Calculated properties

We ran r²SCAN on Ti2CoAl3 (space group P4/mmm, tetragonal) and found that its net magnetization is 0.00 μB per atom. We ran r²SCAN on NbOsSb (space group Pnma, orthorhombic) and found that its net magnetization is 0.00 μB per atom. When HfNiSn (space group P42/mmc, tetragonal) is calculated with r²SCAN, the net magnetization is 0.00 μB per atom. When Co3Ni (space group Pmma, orthorhombic) is calculated with r²SCAN, the net magnetization is 1.52 μB per atom. We ran r²SCAN on Ru2ZrSi (space group Fm-3m, cubic) and found that its net magnetization is 0.00 μB per atom. When Ba3Tb2O4(O2)2 (space group Cmce) is calculated with r²SCAN (remark: 4f moments left out), the net magnetization is 0.00 μB per atom. We ran r2SCAN+rVV10 on Hg3ZnTe4 (space group I-42m, tetragonal) and found that its net magnetization is 0.00 μB per atom. When Sr2HfTiO6 (space group Pc) is calculated with HSE, the net magnetization is 0.00 μB per atom. We ran r²SCAN on Zr2Mn3Ge (space group P63/mmc, hexagonal) and found that its net magnetization is 0.00 μB per atom. We ran r²SCAN on MnRu2Ga3 (space group P4/nmm, tetragonal) and found that its net magnetization is 0.00 μB per atom. We ran r²SCAN on Nb3O7 (space group C2/m, monoclinic) (remark: the magnetic order is undecided) and found that its net magnetization is 0.06 μB per atom. When Cd19Te15Se4 (space group P3, trigonal) is calculated with r2SCAN+rVV10, the net magnetization is 0.00 μB per atom. When MgZnS2 (space group P3m1, trigonal) is calculated with HSE, the net magnetization is 0.00 μB per atom. We ran r2SCANh on TlCu18In8Ga9O36 (space group P-3m1, trigonal) and found that its net magnetization is 0.00 μB per atom. We ran r2SCAN+rVV10 on AgAlGe2Se4 (space group P21/c) and found that its net magnetization is 0.00 μB per atom. We ran r²SCAN on CaMg(AsO4)(OH) (space group P212121, orthorhombic) and found that its net magnetization is 0.00 μB per atom. We ran r²SCAN on Li2SrHf2N4 (space group R-3m, rhombohedral) and found that its net magnetization is 0.00 μB per atom. When CuVO4 (space group Imma, orthorhombic) is calculated with r²SCAN, the net magnetization is 0.00 μB per atom. We ran r2SCAN+rVV10 on Mg2BN2F (space group P-6m2, hexagonal) and found that its net magnetization is 0.00 μB per atom. When Fe2SiB2 (space group P4/mbm, tetragonal) is calculated with r²SCAN, the net magnetization is 0.63 μB per atom. When PdPt5 (space group P-3m1, trigonal) is calculated with r²SCAN (remark: the magnetic order is undecided), the net magnetization is 0.27 μB per atom. We ran r2SCAN+U on K2Cu4O(SO4)4 (space group P-421c, tetragonal) and found that its net magnetization is 0.00 μB per atom. When TaW2Pt2 (space group P4/mmm) is calculated with r²SCAN, the net magnetization is 0.00 μB per atom. When Cu2AuPS4 (space group I-42m) is calculated with HSE06+D3, the net magnetization is 0.00 μB per atom.